First-principles data

| formula | symmetry | functional | result |
|---|---|---|---|
| tetragonal Sr₂AgAu₇ | P-4m2, tetragonal | r2SCAN meta-GGA | interband ε2 (3 eV) 7.4; interband ε2 (5 eV) 5.9 |
| Pt3Ag4 | C2/m | r2SCAN meta-GGA | interband ε2 (3 eV) 11; interband ε2 (5 eV) 4.8 |
| tetragonal LaNiGe₃ | I4mm, tetragonal | r2SCAN meta-GGA | interband ε2 (0.5 eV) 44; interband ε2 (0.75 eV) 31; interband ε2 (1 eV) 36; interband ε2 (1.25 eV) 31; interband ε2 (1.5 eV) 37; interband ε2 (2 eV) 26 |
| Zr4TaIn3 | I4/mmm | r2SCAN meta-GGA | interband ε2 (3 eV) 16; interband ε2 (5 eV) 9.7 |
| monoclinic Ca₄MgRh | C2/c, monoclinic | r2SCAN meta-GGA | interband ε2 (3 eV) 5.0; interband ε2 (5 eV) 2.7 |
| rhombohedral Sc₈P₃OS₄ | R-3m, rhombohedral | r2SCAN meta-GGA | interband ε2 (3 eV) 5.7; interband ε2 (5 eV) 7.3 |
| Sr2Ag3Ge | Pmm2 | r2SCAN meta-GGA | interband ε2 (0.5 eV) 16; interband ε2 (0.75 eV) 25; interband ε2 (1 eV) 29; interband ε2 (1.25 eV) 18; interband ε2 (1.5 eV) 11; interband ε2 (2 eV) 15 |
| La3Pd8Cu | R3m | r2SCAN meta-GGA | interband ε2 (3 eV) 15; interband ε2 (5 eV) 8.6 |
| Pt2CuAl | P4/mmm | r2SCAN meta-GGA | interband ε2 (0.5 eV) 19; interband ε2 (0.75 eV) 33; interband ε2 (1 eV) 54; interband ε2 (1.25 eV) 52; interband ε2 (1.5 eV) 33; interband ε2 (2 eV) 22 |
| orthorhombic Y₃Pd₃Ga₂ | Cmcm, orthorhombic | r2SCAN meta-GGA | interband ε2 (3 eV) 7.7; interband ε2 (5 eV) 6.1 |
| rhombohedral Mo₃N₂ | R-3c, rhombohedral | r2SCAN meta-GGA | interband ε2 (3 eV) 18; interband ε2 (5 eV) 9.9 |
| SrMg6Ge2 | P4/mmm | r2SCAN meta-GGA | interband ε2 (0.5 eV) 36; interband ε2 (0.75 eV) 24; interband ε2 (1 eV) 37; interband ε2 (1.25 eV) 27; interband ε2 (1.5 eV) 27; interband ε2 (2 eV) 31 |